Computed values

PBE predicts that ordered K$_{0.5}$Li$_{0.5}$NbO$_{3}$ [R3, no. 146] (-3% biaxial strain in the (0001) plane) has a ΔE vs. the undeformed cell of 21.68 meV/atom and a half-trace of the in-plane stress tensor (compression negative) of -7.472 GPa.